Within r2SCAN+rVV10, an antiparallel bilayer of MgBr2 on SnSe2 sliding from AbC AcB to AbC BaC stacking (sites lettered from the bottom, anions in capitals, strained to a common lattice) (remark: not checked against measurements) is found to have a sliding energy barrier per unit cell out of AbC AcB stacking of 12.46 meV per unit cell, a sliding barrier per unit area out of AbC AcB stacking of 0.988 meV/Å^2, a sliding energy barrier per unit cell out of AbC BaC stacking of 11.65 meV per unit cell and a maximum lateral shear stress between the layers, starting from AbC AcB stacking of 221 MPa.

Within rev-vdW-DF2, sliding parallel WSi2N4 bilayer, from AbBcBbA BcCaCcB to AbBcBbA CaAbAaC stacking (8 GPa pressure applied perpendicular to the layers, first letter is the lowest site, anion sites in capitals) (remark: not checked against measurements; this method probably binds layers somewhat too strongly) is found to have an energy barrier for interlayer sliding of 38.83 meV per unit cell and an areal sliding energy barrier of 5.299 meV/Å^2.

an antiparallel bilayer of CdI2-type ZnCl2 on PtS2 sliding from AbC AcB to AbC BaC stacking (site order bottom to top, uppercase = anion, coherently strained layers) was studied in r2SCAN+rVV10 (remark: not checked against measurements; rough, as the fitted sliding curve is poor), where its sliding energy barrier per unit cell out of AbC BaC stacking equals 12.77 meV per unit cell, its sliding barrier per unit area out of AbC BaC stacking equals 1.185 meV/Å^2 and its sliding energy barrier per unit cell out of AbC AcB stacking equals 11.92 meV per unit cell.